Simulation summary

[r²SCAN+U] Li2CuO2 [Immm]: computed smallest direct gap = 2.35 eV
[r²SCANh] Zn₂CdO₃ [Cc]: computed smallest direct gap = 1.39 eV, D_calc = 6.19 g/cm^3, energy above the convex hull of competing phases = 49 meV/atom
[HSE] ThBaN₂ [P6₃/mmc]: computed smallest direct gap = 1.48 eV
[HSE] Li2Cu2ZrSe4 [C2/m]: computed smallest direct gap = 0.60 eV, computed Eg (with SOC) = 0.55 eV
[HSE] AgLiF₂ [R-3m]: computed smallest direct gap = 4.99 eV
[HSE] Mo₃Li₂S₄ [P1]: computed smallest direct gap = 2.29 eV
[HSE] NiSO₄ [Cmcm]: computed smallest direct gap = 5.23 eV, D_calc = 3.95 g/cm^3, energy above the convex hull of competing phases = -85 meV/atom; vs measured: density 4.01 g/cm³ (orthorhombic, 298 K)
[HSE] Tl3S2 [P21/m]: computed smallest direct gap = 1.34 eV